Simulation summary

When a Si dangling bond (backed by two Ge and one O) with added Br near the interface of HfO2/SiO2 on Si0.75Ge0.25(001) strained to Si (in Si0.75Ge0.25, 0.4 Å from interface 4 (lower (001) face of Si0.75Ge0.25, against SiO2)) is calculated with HSE06 (remark: one site in one model; the site was built around H, so may be tight; a lower structure may be missing; not checked against measurements), the binding energy (positive if bound) relative to a free Br atom (charge 0 before and after) is 3.67 eV, the binding energy (positive if bound) relative to a free Br atom (Fermi level at the VBM of Si0.75Ge0.25) is 3.67 eV, the binding energy (positive if bound) relative to a free Br atom (Fermi level at mid-gap of Si0.75Ge0.25) is 3.67 eV and the binding energy (positive if bound) relative to a free Br atom (Fermi level at the CBM of Si0.75Ge0.25) is 3.45 eV.
We ran HSE06 on a Si dangling bond (backed by three O) with added Br near the interface of SiO2 on Si(001) (3.1 Å into the amorphous SiO2 from interface 1) (remark: one site in one model; the site was built around H, so may be tight; a lower structure may be missing; not checked against measurements) and found that its binding energy (positive if bound) relative to a free Br atom (charge 0 before and after) is 4.25 eV, its binding energy (positive if bound) relative to a free Br atom (Fermi level at the VBM of Si) is 4.00 eV, its binding energy (positive if bound) relative to a free Br atom (Fermi level at mid-gap of Si) is 4.25 eV and its binding energy (positive if bound) relative to a free Br atom (Fermi level at the CBM of Si) is 4.25 eV.